{"compound": "normal Ge-Ge bond close to the Ge(001)/GeO₂ interface in model 2", "system": "0.3 Å into the Ge from interface 1, at a site bonded to 3 Ge + 1 O, Fermi level at the VBM of Ge", "method": "HSE06", "remark": "one site in one model; not checked against measurements", "E_f(+2) vs. as-built neutral site [eV]": 1.82, "E_f(0) vs. as-built neutral site [eV]": 0.00}